Simulation summary

DFT-PBE run on hexagonal tungsten mononitride (space group P-6m2, #187), niobium substituting for tungsten (Nb_W), site fraction 1/18 finished: density of states within about 0.4 eV of the Fermi level = 0.520 states/eV per atom
MACE-MPA-0 (machine-learned potential) run on arsenopyrite iron arsenic sulfide, (0 1 0) surface plane, t_film = 8.4 Å finished: surface energy = 1.1 J/m²
rigid-ion Morse (force field) run on wurtzite ZnO (space group P63mc), (10-10) surface, 8.4 Å film finished: surface energy = 1.2 J/m²
PBE+D3(BJ) run on ordered W0.5Mo0.5Te2 (space group Pmn21, #31), atomically thin sheet, 1 ML (remark: doubtful: the result may have an error that comes from the set-up or the analysis) finished: work function = 4.4 eV
MACE-MPA-0 (machine-learned potential) run on ε-iron monosilicide, neutral silicon-on-iron antisite (Si_Fe), 32-atom supercell, Si-rich conditions finished: defect formation energy = 0.5 eV
DFT-PBEsol run on hcp cobalt, (10-10) surface plane, t_film = 6.4 Å finished: surface energy = 2.7 J/m² [lab value: Co (β (HCP), P63/mmc): mean surface energy = 2.1 J/m²]
HSE06+D3(BJ) run on Si2GeO6 (space group C2, #5) finished: calculated band gap = 6.7 eV
PBE+D3(BJ) run on Al3Tl3Se5Te (space group Cm, #8), titanium substituting for aluminum (Ti_Al) (site 3 of 3), site fraction 1/9 finished: substitution energy = 0.7 eV